Calculated properties

* clean (0001) facet of α-Al2O3, ligand transfer O* + TiF4 → O-TiF3* + F*, which hands F to a top Al atom (originally bonded to 3 O), 1.37 nm² supercell: r²SCAN+rVV10 F-Al distance at the transition state (a bond that the reaction forms) 1.67 Å, Ti-O distance at the transition state (a bond that the reaction forms) 2.01 Å, Ti-F distance at the transition state (a bond that the reaction breaks) 2.67 Å, lower bound on the transition state's imaginary frequency 109 cm-1